Simulation summary

Q: What does r2SCAN+rVV10 with HSE06 band edges give for the BiTeI/HfNCl vdW heterojunction (remark: this method failed a lab check: barrier for holes)?
A: The valence-band offset (HfNCl minus BiTeI) is -1.178 eV.

Task: estimate the DFT-r2SCAN result for Ir-193 Mossbauer data on LaIrPtSn2 in P4/nmm.
Answer: Ir quadrupole splitting -0.15 mm/s, EFG Vzz (Ir) -0.94 ×10²¹ V/m² and EFG asymmetry (Ir) 0.00

Task: estimate the HSE06 with spin–orbit coupling result for holes in ZnInON in Pmc21.
Answer: thermopower S with 1e+18 carriers/cm³ at 600 K 706 μV/K, thermopower S with 1e+19 carriers/cm³ at 600 K 508 μV/K, thermopower S with 1e+20 carriers/cm³ at 600 K 312 μV/K and thermopower S with 1e+21 carriers/cm³ at 600 K 139 μV/K

Q: What does DFT-r2SCAN give for HfCo2 on GaN(000-1)?
A: The interfacial energy is 0.05 J/m^2.

Task: estimate the DFT-HSE06 result for a copper dopant on a gallium site in a-InGaZnO4 (arithmetic mean over sites) (remark: this method failed its lab check; a learned potential made the glass).
Answer: acceptor ionization energy (0/-1) 1.09 eV and (0/-1) acceptor level below the conduction band 1.60 eV

Q: What does r2SCAN shifted to the HSE06 gap give for LaCeH2S2 in P-6m2?
A: The calculated blueshift of the absorption onset from the bandgap is 0.24 eV, the direct optical absorption onset E_onset at 10 μm⁻¹ is 5.02 eV, the direct absorption coefficient at 589 nm is 0.00 per μm and the ideal solar cell efficiency for a 0.5 μm thick absorber with direct absorption only is 9.7 %.

Q: What does r2SCAN with spin–orbit coupling give for p-type conduction in Mg2Rh5GaB2 in P4/mbm (remark: The undoped crystal's own electrons and holes change the coefficient by 10 μV/K or more up to 10²¹ per cm³ at 300 K, up to 10²¹ at 600 K and up to 10²¹ at 900 K, and the second set's often at heavier doping and lower temperature too. Those values hang on the overlap, and on giving electrons and holes the same relaxation time. r2SCAN can close a real gap)?
A: The thermopower S with 1e+21 carriers/cm³ at 300 K is 9 μV/K.

Q: What does DFT-r2SCAN give for SrSnN in P4/nmm?
A: The daylight transmittance of a 10 nm film is 58 %.

Task: estimate the DFT-r2SCAN result for O-form P2O5 (T = 600 K).
Answer: a-axis phonon thermal conductivity κph 3.8 W m-1 K-1, κL along b 2.8 W m-1 K-1 and κ_lat (c axis) 1.9 W m-1 K-1

Task: estimate the DFT-r2SCAN result for CaPdPb in P-62m.
Answer: universal elastic anisotropy (AU) 1.1

Q: What does DFT-r2SCAN give for Rb3BiF7 in Cm?
A: The average electron effective mass is 17.00 m_e.

Q: What does r2SCAN with HSE06 band edges give for a tungsten dopant on an antimony site in double perovskite Ba2ScSbO6?
A: The E_ZPL (hole capture, initial charge 0) is 3.95 eV, the structural relaxation energy after a defect of charge 0 captures a hole is 1.00 eV, the average vibrational quantum for hole capture by a center of charge 0 is 85 meV, the peak photon energy emitted if hole capture by the 0 charge state is radiative is 2.94 eV and the emission linewidth at 300 K for hole capture by the 0 charge state is 0.71 eV.